1. Si3Ge:Bi (P-4m2, [Bi] = 2.5×10²⁰ cm⁻³, 0.694% of Si sites), ordered alloy, periodic array of neutral dopants, site beside 2 Si and 2 Ge, at the undoped r2SCAN lattice, site symmetry mm2, no spin-orbit coupling: TASK on r2SCAN geometries (remark: not checked against measurements; another form is close in energy, and other methods may prefer it; the sampled k-points may miss some valleys) electron Fermi energy referenced to the conduction band edge 0.292 eV
2. decomposition of surface-bound CH3C to surface-bound CH2C and hydrogen adatom on Ru(10-11): rev-vdW-DF2 C-H bond length in the transition state (breaking bond) 1.66 Å, imaginary frequency of the transition state (magnitude, rigid slab) 804 1/cm, net atomic Bader charges summed over the adsorbate in the transition state -0.58 e, ZPE correction to the forward barrier -0.13 eV
3. gas-phase elimination of atomic hydrogen from HCOCl⁺ yielding ClCO⁺: ωB97M-V//ωB97X-D3(BJ) (remark: not checked against measurements) dissociation energy (T = 0 K) 0.84 eV
4. LuSi (Cmcm), hop of a host Lu atom into an adjacent Lu vacancy, 3.58 Å jump with fractional vector -0.5, 0.22, -0.5: r2SCAN meta-GGA (remark: not checked against measurements) activation barrier for the jump 2.29 eV
5. otherwise clean Si(001)-2×1, with its top layer of Ge, reaction AsH* → As* + H* (decomposition of an adsorbed fragment; the group's H moves to a surface Ge atom that is two bonds from its site) bridging the two atoms of one dimer (Ge and Ge), 2.36 nm² cell: r2SCAN+rVV10 (remark: its k-points omit Γ, so the gap may be too wide) theoretical thin-slab band gap including surface states before the reaction 0.65 eV, theoretical thin-slab band gap including surface states at the transition state 0.47 eV, theoretical electronic gap of the thin slab model with its surface states after reaction and before any product desorbs 0.70 eV
6. Si substituting for Co at the coincidence interface of B20 CoSi(001) with bcc Ta(110), one antisite atom per 1.15 nm², matched at 6:15 surface cells, rotated by 1°, Ta strained by 2.7% and -3.2%: RPBE (remark: the same calculation in r2SCAN missed its lab check; an idealized interface, with no sites tried inside the Ta; the interface was relaxed in a higher electronic state; the host has moments that may be an artifact; the conductor would break within itself first) Rice–Wang cohesion change ΔW_sep per antisite atom on the CoSi fracture surface (negative means embrittling, positive means strengthening) -0.25 eV
7. SiBr2I(a) → SiBrI(a) + Br(a) on the Si-terminated (10-12) face of NbSi2: harmonic transition-state theory on optB88-vdW//rev-vdW-DF2 (remark: the same calculation in rev-vdW-DF2 missed its lab check on barriers) log₁₀ of the forward rate constant kf (s⁻¹) at 200 °C 9.4, log₁₀ of the forward rate constant kf (s⁻¹) at 300 °C 9.9, log₁₀ of the forward rate constant kf (s⁻¹) at 400 °C 10.3, log10 of the backward rate constant in site⁻¹ s⁻¹ at 300 °C and unit coverages 6.9
8. tetragonal (P42/nmc) ZrO2 with Nd on 6.25% of the cation sites and compensating vacancies on 1.56% of the O sites, clamped to the polar phase's (111) plane at 0% biaxial strain, in its own lowest orientation, one quasi-random Zr30Nd2O63 cell: r2SCAN+rVV10 (remark: the tetragonal cell is distorted, and is tetragonal only on average) Bader charge of Nd (average) 2.22 e, Bader charge of Zr (average) 2.69 e, Bader charge of O (average) -1.35 e
9. clean TiN (100) facet, RuO4 adsorbed on a full inhibitor layer of HCOOH (bound by HCOOH → CHO2* + ½ H2; 5.6 per nm²), 1.78 nm² cell: r2SCAN+rVV10 (remark: not checked against measurements; its electronic state is in doubt; the adsorbed precursor is ionized, so this holds only at about one per cell) molecular adsorption energy (negative if bound) -0.96 eV
10. gas-phase dissociation BH(OMe)2 → B(OMe)2 + H: PBE0-D3(BJ)//ωB97X-D3(BJ) (remark: not checked against measurements) BDE at 0 K 4.36 eV
11. amorphous InGaZnO4 of low density (5.53 g/cm³), H atom (neighbours Zn at 1.70 Å (which has 3 O), In at 1.92 Å (5 O); nearest O at 2.62 and 2.91 Å) at an O vacancy holding two H (charge 0; as two H on metals; the missing O was bonded to 2 In and 1 Zn; nearest metals In at 2.0 Å, Zn at 2.1 Å, In at 2.1 Å, Zn at 3.6 Å and Zn at 3.6 Å): HSE06 on r2SCAN geometries (remark: such values missed their lab check, which had only other elements; a learned potential made the glass) C_Q (e²qQ/h) of ²H 0.071 MHz, quadrupole asymmetry parameter η 0.06
12. gaseous RuF4, name: ruthenium tetrafluoride: ωB97M-V//ωB97X-D3(BJ) (remark: not checked against measurements) first vertical ionization energy 12.79 eV, electron affinity at the fixed neutral geometry 4.15 eV, electron affinity (adiabatic) 4.58 eV, vertical detachment energy of the anion 4.74 eV
13. bare Si(100), with buckled dimers (p(2×2)), O atom (in Cl2MoO; bonded to Mo, and to Si of the surface) of reacted MoOCl4 (split into Cl2MoO (on Si) and 2 × Cl (on Si)), coverage 0.85 per nm²: r2SCAN+rVV10 (remark: other products may be lower) bonded O–Mo distance 1.86 Å, O(adsorbate)-Si(surface) bond distance 1.71 Å, z − z(top heavy atom of the adsorbate-free surface) 1.4 Å
14. PdSi (Pnma), Pd on Si's site: r2SCAN meta-GGA ΔV_rel, 192-site supercell 2.0 Å3, nearest defect atom–Si distance 2.43 Å, displacement of the Pd defect atom from its site center 0.16 Å, net atomic charge of the Pd defect atom from Bader analysis -0.41 e
15. bare Pt(111), reaction HfCp2Cl2 → Hf(C5H5)2Cl* + Cl* (HfCp2Cl2 = dichlorobis(cyclopentadienyl)hafnium), 1.07 nm² cell: optB88-vdW//r2SCAN+rVV10 (remark: not checked against measurements; its electronic state is in doubt) reaction energy from the separated reactants to the adsorbed products, with the surface annealed -1.08 eV
16. inward diffusion of F at the Si-terminated C54-TiSi2(111) surface, axes a < b < c, the most weakly bound atom of an adsorbed layer of 4.4 F atoms/nm² (3 per cell), with the others left on the surface, from its most stable site on the surface to that up to 2.15 Å deep: rev-vdW-DF2 + harmonic transition-state theory (remark: not checked against measurements; the clean surface is partly reconstructed; metastable, as a structure with another adatom moved lies lower; a lower route may have been missed; the saddle leads to a state with another adatom moved) log₁₀ k (T = 200 °C, k in s⁻¹) -17.2, log₁₀ k (T = 300 °C, k in s⁻¹) -12.1, log₁₀ k (T = 400 °C, k in s⁻¹) -8.6